First-principles data

Formula & Symmetry & Case & Functional & Calculated band gap [eV] \\
\hline
CdHfN2 & I-42d & - & MS-B86bl & 1.5 \\
L10 AuCu & - & +2% strain along [110], no Poisson relaxation & TPSS & 0.0 \\
Mg2Zn2S3Te & Amm2 & at 3 GPa & TASK & 2.6 \\
Co$_2$Fe$_3$ & C2/m & -2.4% (001) biaxial strain & hybrid DFT (HSE06) & 0.0 \\